Within r2SCAN+rVV10, the reaction [C11H19O2]* + HfCp(NMe2)3 → NMe2* + [C11H19O2]Hf(C5H5)(NMe2)2* (HfCp(NMe2)3 = (cyclopentadienyl)tris(dimethylamido)hafnium) at a full inhibitor layer of 2,2,6,6-tetramethyl-3,5-heptanedione (enol) (bound by Hthd → C11H19O2* + ½ H2; 1.3 per nm²) on clean Cu(111) (1.48 nm² of surface per supercell) (remark: not checked against measurements; a product has no bond to the surface, and might desorb) is found to have a reaction energy from the separated reactants to the adsorbed products of -1.65 eV.

H abstraction from CH₃OH* to give CH₂OH* and H* on Mo(110) bearing 1.7 PhEt per nm² (1.75 nm² cell, PhEt: ethylbenzene) was studied in r2SCAN+rVV10//rev-vdW-DF2 (remark: not checked against measurements; the search may have missed a lower arrangement of the layer), where its reaction energy at infinite separation of the adsorbed species equals -0.75 eV.

An H atom (neighbours Ga at 1.66 Å (which has 3 O), In at 2.40 Å (4 O); nearest O at 2.79 and 2.80 Å) at an O vacancy holding one H (charge 0; as H on metal; the missing O was bonded to 2 In, 1 Ga and 1 Zn; nearest metals Ga at 1.9 Å, In at 2.4 Å, Zn at 2.5 Å, In at 2.6 Å and In at 3.6 Å) in amorphous In-Ga-Zn oxide (In:Ga:Zn = 3:2:1) was studied in r²SCAN (remark: not checked against measurements; a learned potential made the glass; it may ionize in a larger cell; this form is never the stable one in HSE06), where its ¹H isotropic hyperfine parameter a equals 131 MHz, its ¹H hyperfine interaction along the principal axis of weakest coupling equals 127 MHz, its ¹H hyperfine coupling tensor principal component (intermediate in magnitude) equals 128 MHz and its ¹H HFCC (largest-magnitude principal component) equals 136 MHz.

the aqueous cleavage of the Si-C bond of Si(OH)3-C≡CH (a cluster model of a low-k film, as made or after a plasma) by HF2⁻ (associative pathway, 3 additional explicit waters, etchant concentration 1 mol/L) was studied in B3LYP-D4/C-PCM (remark: this method missed its lab check; B3LYP-D4 and ωB97M-V disagree, so the saddle may be misplaced), where its free-energy increase ΔG at 25 °C between the two states identified by ωB97M-V as setting the barrier equals 90.4 kJ/mol.

a Pd cluster of 6 atoms on the Si(111) surface, each top Si site bearing a single CH₃ (lowest-lying isomer found, unreacted with the support) was studied in GGA-PBEsol (remark: the same calculation in r2SCAN+rVV10 missed its lab check; may include a change of the surface itself; an atom lies within the surface; a much lower form may have been missed; rests on an intact structure that is metastable against reacting with the surface), where its fragmentation energy into adsorbed clusters of 4 and 2 atoms equals 2.65 eV.

Within harmonic transition-state theory on rev-vdW-DF2, the dissociation of adsorbed CF₂ into adsorbed CF and F on C-precovered Ru(0001) (3.9 C atoms per nm²) (slab area 1.02 × 10⁻¹⁴ cm² per cell) (remark: this method missed its lab check on clean surfaces' barriers; the search may have missed a lower arrangement of the layer) is found to have a log10 kf(200 °C) in s⁻¹ of 10.5, a log10 kf(300 °C) in s⁻¹ of 10.9, a log10 kf(400 °C) in s⁻¹ of 11.2 and a log10 of the reverse reaction rate per site in s⁻¹ at unit coverages and 300 °C of 5.1.

the reaction IrCp(CO)2(g) + 11/8 O2(g) → Ir(s) + 3/4 CpH(g) + 5/4 CO2(g) + 2 CO(g) + 1/4 H2O(g) was studied in optB88-vdW//rev-vdW-DF2 (remark: this method missed its lab check, putting depositions too far uphill), where its electronic energy change of the reaction, ΔE equals -4.60 eV, its Gibbs reaction energy at 200 °C, all gases at 1 bar each equals -5.92 eV, its Gibbs reaction energy at 300 °C, all gases at 1 bar each equals -6.18 eV and its Gibbs reaction energy at 400 °C, all gases at 1 bar each equals -6.44 eV.

Within PBEsol ΔSCF on r2SCAN+rVV10 geometries, an F atom (bonded to Ta of the surface; one of 2 alike) of reacted octafluorocyclobutane (split into C4F6 (on Ta) and 2 × F (on Ta)) on TaN(100) (cubic, clean, distorted) (surface concentration Γ = 0.65 nm⁻²) (remark: not checked against measurements; the thin slab distorts; the surface is metastable, as it has a lower form; the slab is probably too thin, so it may be 0.4 eV off; other products may be lower) is found to have a ΔBE(F 1s) vs. F bonded to C in C₄F₈(g) (adsorbate-free surface work function Φ added) of -6.83 eV.

Within harmonic transition-state theory on RPBE//rev-vdW-DF2, the reaction cyclo[CH(CH2CH3)CH2CH2CH2CH2]* → cyclo[C(CH2CH3)CH2CH2CH2CH2]* + H* on Si-terminated CoSi2(111) is found to have a log10 of the reverse reaction rate per site in s⁻¹ at unit coverages and 300 °C of 4.8 and a log10 of the reactive sticking coefficient at 300 °C of -19.7.

Within harmonic transition-state theory on optB88-vdW//rev-vdW-DF2, the reaction CH3CH(CH2)NC(CH3)N* → CH3C(N)NCH(CH2)CH2* + H* on Al/Co-terminated CoAl(110) (remark: the same calculation in rev-vdW-DF2 missed its lab check on barriers) is found to have a log10 kf(200 °C) in s⁻¹ of 2.2, a log10 kf(300 °C) in s⁻¹ of 4.1, a log10 kf(400 °C) in s⁻¹ of 5.4 and a log10 of the reverse reaction rate per site in s⁻¹ at unit coverages and 300 °C of 3.7.

Within HSE06 + transition-state theory with r2SCAN prefactors, missing oxygen atom in amorphous In-Ga-Zn oxide with In, Ga and Zn in the atomic ratio 1:1:2 (structure 3, 162 atoms per cell) (remark: a learned potential made the glass; not checked against measurements) is found to have an Ea of defect diffusion in charge state +2, 100–400 °C of 1.54 eV and a log10 of the frequency factor D0 for diffusion in cm²/s, charge +2, 100–400 °C of 0.1.

Within DD-r2SCAN, hydrogen in an interstitial position complexed with hydrogen in an interstitial position in wurtzite GaN [P6₃mc, #186] (global-minimum configuration found for each charge state) (remark: the pair may not be bound; not checked against measurements) is found to have a lowest eigenvalue of the elastic dipole tensor in charge state +2, with the Fermi level at the VBM (positive for lattice expansion) of 12.3 eV, an intermediate principal component of the defect elastic dipole in charge state +2, Fermi energy at the valence-band maximum, positive for a defect that expands the host of 16.8 eV and a largest elastic dipole eigenvalue at charge +2, Fermi energy at the valence-band maximum (positive if the lattice expands) of 17.4 eV.

Within PBE0-D3(BJ), gaseous ScCl3 (10 Pa in N₂ carrier gas at 100 Pa) (remark: not checked against measurements) is found to have a log10 f_monomer at equilibrium, formula-unit basis, 100 °C of -7.5, a log10 f_monomer at equilibrium, formula-unit basis, 200 °C of -4.6, a log10 f_monomer at equilibrium, formula-unit basis, 300 °C of -2.6 and a log10 f_monomer at equilibrium, formula-unit basis, 400 °C of -1.3.

Within r2SCAN+rVV10, Pd/h-BN (one Pd atom, pristine unsupported monolayer) (at the saddle point for penetration through the sheet) is found to have a structural deformation energy of the sheet of 10.90 eV.

An O atom (bonded to 2 Ga and 1 Zn; 2.77 Å from the defect) (the lower in coupling of 2 such) at an O vacancy holding one H (charge -1; as H on metal; the missing O was bonded to 1 In, 1 Ga and 1 Zn; nearest metals Ga at 1.7 Å, In at 2.1 Å, Zn at 2.5 Å, Ga at 2.9 Å and Ga at 3.1 Å) in amorphous In-Ga-Zn-O (In:Ga:Zn = 1:2:1) was studied in r²SCAN (remark: such values missed their lab check; a learned potential made the glass; it may ionize in a larger cell; metals trap two of the electrons, and in HSE06 such forms are almost never as stable as charge +1), where its ¹⁷O quadrupolar coupling constant C_Q equals -3.20 MHz and its asymmetry parameter η of the electric field gradient tensor equals 0.73.

SiI₃CH₃* → CH₃* + SiI₃* on Si-terminated C54-TiSi₂(111) was studied in optB88-vdW//rev-vdW-DF2 (remark: the same calculation in rev-vdW-DF2 missed its lab check; only an estimate, as no saddle converged), where its ETS − EIS, with the adsorbed reactant as initial state equals 1.28 eV and its transition-state energy relative to the gas-phase reactant equals 0.51 eV.

the aqueous reaction SiF₃-N(SiH₃)₂ + OH⁻ (Si–N scission, SiN_x cluster model) (3 additional explicit waters, etchant concentration 1 mol/L, associative mechanism, alternative to the lowest-energy path located) was studied in r2SCAN-D4/SMD//B3LYP-D4 (remark: this method missed its lab check; rough, as a constrained structure stands in for a saddle; ωB97M-V's Si-N barriers are far below those from measured etch rates), where its effective activation Gibbs energy at 25 °C (maximum rise above the lowest preceding minimum, reactants included) equals 71.9 kJ/mol.

A surface Hf atom (bonded to 6 O and H; 1.6 Å below the adsorbate-free surface's top heavy atom; one of 2 alike) beside intact adsorbed Si2H6 on surface-hydroxylated m-HfO₂(1̄11) (2.3 OH_t and 2.3 OH_br per nm²) (surface concentration Γ = 0.76 nm⁻²) was studied in r2SCAN ΔSCF on r2SCAN+rVV10 geometries (remark: its lab check passed, but had no case like this; less sure for a transition metal in a compound), where its Hf 4f7/2 relative binding energy (substrate line set to zero) equals 0.02 eV, its Hf 4f7/2 core-level shift excluding final-state screening, relative to the same line of the substrate equals 0.02 eV and its final-state component of the Hf 4f7/2 CLS (referenced to the substrate line) equals 0.00 eV.

Within CCSD(T)//ωB97X-D3(BJ), the reaction TiF₃(NH₃)(g) → TiF₃(g) + NH₃(g) (remark: not checked against measurements) is found to have a bond dissociation energy D_0 of 1.06 eV.

The reaction Mg(N2H4)* + N2H4(g) → Mg(N2H4)2* at a top Mg atom (originally bonded to 5 Cl) on MgCl₂(101̄4) (periodic surface cell, 1.56 nm² in area) was studied in RPBE//r2SCAN+rVV10 (remark: not checked against measurements), where its ligand uptake energy (negative = exothermic) equals -0.75 eV.

Within r²SCAN, substitutional antimony in cubic diamond (C) (global-minimum configuration found for each charge state) is found to have a lowest principal elastic dipole moment at charge 0 (positive sign: defect expands the lattice) of 39.2 eV, a P2 (q = 0), elastic dipole tensor eigenvalue with P1 ≤ P2 ≤ P3 (positive for expansion) of 56.6 eV and a largest principal value of the elastic dipole tensor in charge state 0 (positive for lattice expansion) of 56.6 eV.

Boron substituting for silicon complexed with aluminum substituting for silicon in beta-SiC (3C polytype, charge 0, Cs symmetry, atom: the defect's B, with 3 C as neighbours) was studied in r²SCAN, where its ωE (stiffest axis, all other atoms clamped) equals 733 1/cm, its Einstein wavenumber along the intermediate principal axis (all other atoms fixed) equals 703 1/cm and its ν̃_E (softest axis, all other atoms fixed) equals 499 1/cm.

Within PBEsol on r2SCAN+rVV10 geometries, r-TiO₂ (rutile phase) ((101) film strained 25% of the way to the lattice of RuO2, space group P21/c, the ideal rutile cell's axes) (remark: this method missed its lab check) is found to have an optical dielectric constant ε_opt (E ∥ a) of 7.45, an ion-clamped dielectric constant along b of 7.40 and an ε^∞_cc of 8.83.

Within ωB97M-V//ωB97X-D3(BJ), the gas-phase dissociative electron attachment e⁻ + SnMe3(CH2Ph) → SnMe2(CH2Ph)⁻ + CH3 (remark: not checked against measurements) is found to have a 0 K thermochemical limit for the reaction of 1.12 eV.

A C atom (in C2H5; bonded to 3 H and C) of reacted ZnEt2 (split into C2H5Zn (on As) and C2H5 (on Ga)) on bare GaAs(110) (coverage 0.74 per nm²) was studied in PBEsol ΔSCF on r2SCAN+rVV10 geometries (remark: its lab check passed, but had no case like this; other products may be lower), where its C 1s binding energy (referenced to the vacuum level of the adsorbate-free surface, calibrated to one measured line) equals 289.31 eV.

Within r2SCAN+rVV10, polar orthorhombic (Pca21) Hf0.5Zr0.5O2 with Gd on 12.5% of the cation sites, Ce on 6.25% of the cation sites and compensating vacancies on 3.12% of the O sites (stress-free, one quasi-random Hf13Zr13Gd4Ce2O62 cell, uniform polarization reversal with oxygen crossing the cation planes, through Pbcm) (remark: the polar phase is strongly distorted; a more distorted form of the stress-free polar phase is lower) is found to have a mean anion displacement between the two polarization states, relative to the cations of 0.852 Å and an effective charge per anion over the polarisation reversal path of -1.98 e.

Oxygen in an interstitial position in tetragonal MgF₂ was studied in r2SCAN with HSE06 band edges (remark: a lower state may be missing; the guest may have taken a host atom's site), where its lowest stable charge state equals -2 e.

the gas-phase reaction SiPh(OMe)3 + HF → SiPhF(OMe)2 + MeOH was studied in CCSD(T)//PBE0-D3(BJ) (remark: not checked against measurements; the barrier from the reactants' complex may be much higher), where its apparent enthalpy barrier of the single step at 298 K, relative to infinitely separated reactants equals 55.2 kJ/mol.

The O atom (of those within 4 Å) whose 1s level changes most at an O vacancy holding one H (charge -1; with two electrons trapped on metals) in amorphous In-Ga-Zn-O (In:Ga:Zn = 10:1:1) was studied in r2SCAN ΔSCF (remark: not checked against measurements; a learned potential made the glass; without the cell's charged background, about 0.2 eV higher per unit of positive charge; most sites may ionize in a larger cell; some sites include a lasting rearrangement of the glass; most sites are probably less stable than at charge +1), where its average O 1s binding energy shift of 9 sites with respect to the O average in the defect-free film equals -0.20 eV, its ΔBE(O 1s) relative to the O mean in the defect-free film (min of 9 sites) equals -0.74 eV and its highest O 1s core-level shift among 9 sites, relative to the mean O 1s binding energy of the defect-free film equals 0.32 eV.

the aqueous cleavage of the Si-N bond of Si(NH2)3-NHSiH3 (a cluster model of silicon nitride) by H2O2 (keeping its O-O bond) (3 further explicit waters, etchant at 1 mol/L, associative path) was studied in r2SCAN-D4/SMD//B3LYP-D4 (remark: this method missed its lab check), where its ΔG(separated reactants → reactant complex) at 25 °C equals 4.9 kJ/mol, its ΔG_TS1 relative to the sum of the isolated reactants (Si–O bond making, T = 25 °C) equals 44.1 kJ/mol, its Gibbs free energy of the first intermediate (adduct) relative to the separated reactants at 25 °C equals -13.5 kJ/mol, its ΔG(separated reactants → TS2) at 25 °C (H transfer) equals 21.9 kJ/mol, its second-intermediate free energy referenced to the free reactants (adduct, 25 °C) equals 15.9 kJ/mol and its TS3 free energy vs. free reactants (Si-N bond rupture, 25 °C) equals 25.4 kJ/mol.

Within LDA, a rutile TiO₂ supercell (8 formula units) with 1 Y substituting for Ti and 1 Cl for O (lowest-energy configuration found, relaxed to zero stress, space group Cm, parent rutile axes with a ≤ b) (remark: not checked against measurements; the cell is polar, so this may be a frozen ferroelectric's response; undoped rutile TiO2 comes out much too soft; includes local shifts around the defects) is found to have a P_ion (formal charges) of 18.2 μC/cm².

Within B2GP-PLYP-D3(BJ)//ωB97X-D3(BJ), the gas-phase dissociative ionization e⁻ + SiHMeCl → SiHMe⁺ + Cl + 2 e⁻ (remark: not checked against measurements) is found to have a 0 K thermochemical limit for the reaction of 11.97 eV.